First-principles data

At the r2SCAN+rVV10 level, RbTlCaCl4 (I4mm) shows an effective mass of electrons in the (001) plane of 0.69 m_e.
According to r2SCAN+rVV10, AgMg$_2$InSe$_4$ (silver magnesium indium selenide) (Cm) has an electron mass parallel to the b-axis of 0.13 m_e, an electron m* at 2° relative to the c axis of 0.16 m_e and an electron mass in a direction 2° away from the perpendicular to the b–c plane of 0.21 m_e.
According to r2SCAN+rVV10, Cs2CdTiS4 (Fddd) has an electron effective mass along a of 2.2 m_e, an electron mass parallel to the b-axis of 5.7 m_e and an effective electron mass in the c direction of 12 m_e.
According to r2SCAN+rVV10, PdAs$_2$F$_8$ (C2/m) has an electron mass parallel to the b-axis of 0.82 m_e and an electron effective mass along a of 1.9 m_e.